DFT results

When the F atom adsorbed on a clean rutile TiO2(110) slab (coverage 0.87 per nm²) is calculated with RPBE-D3//r2SCAN+rVV10 (remark: not checked against measurements; a self-trapped state could be lower; the gap nearly closes, so it's sensitive to the cell and method; depends on the slab's thickness), the adsorption energy E_ads (negative = exothermic) is -2.59 eV and the adsorption energy referenced to half a gas-phase F2 molecule is -1.61 eV.

When SiH4 adsorption on AlN(10-10) bearing Al–OH and N–H terminations, one per top atom (coverage 1.08 per nm², intact) is calculated with ωB97M-V//r2SCAN+rVV10 (remark: not checked against measurements; the surface is metastable, as it has a lower form), the adsorption energy E_ads (negative = exothermic) is -0.34 eV.

When SiHMe3 adsorbed on TiN(111), with a full layer of O in the places of the next N, and H on one O in three (coverage 1.08 per nm², intact) is calculated with r2SCAN+rVV10 (remark: not checked against measurements; an idealized termination), the adsorption energy E_ads (negative = exothermic) is -0.51 eV.

We ran RPA+rSE@PBEsol//r2SCAN+rVV10 on HBr on H-terminated Si0.5Ge0.5(100)-(2×1), with one H per dimer atom (coverage 0.82 per nm², intact) (remark: not checked against measurements; one random arrangement of the alloy) and found that its adsorption energy E_ads (negative = exothermic) is -0.21 eV.

When EtI adsorbed on bare Co(0001) (coverage 1.19 per nm², intact) is calculated with r2SCAN+rVV10 (remark: this method missed its lab check; at best metastable, as a reacted form is lower in r2SCAN+rVV10), the adsorption energy E_ads (negative = exothermic) is -1.21 eV.

We ran rev-vdW-DF2 on AlH2(Me-amd) adsorbed on Ni(111) (Me-amd: N,N'-dimethylacetamidinate) (remark: this method missed its lab check; some starts fell apart, so it may be short-lived) and found that its E_ads (negative if bound) is -2.13 eV and its formation energy ΔEf with respect to solid aluminum and gaseous CH4, NH3 and H2 is 1.98 eV.

When atomic Cl adsorbed on Al-terminated θ-CuAl2(001) precovered with 15.7 Al per nm² (1.46 nm² cell) is calculated with rev-vdW-DF2 (remark: this method missed its lab check on clean surfaces; the surface itself rearranges), the E_ads (negative if bound) is -3.87 eV and the weakening of adsorption relative to the clean surface (positive if weaker) is 0.03 eV.

We ran RPA@PBEsol//r2SCAN+rVV10 on adsorbed SiCl4 on clean In0.5Ga0.5As(110) (coverage 0.69 per nm², intact) (remark: not checked against measurements; the alloy is an ordered stand-in; at best metastable, as a reacted form is lower in r2SCAN+rVV10) and found that its adsorption energy E_ads (negative = exothermic) is -0.39 eV.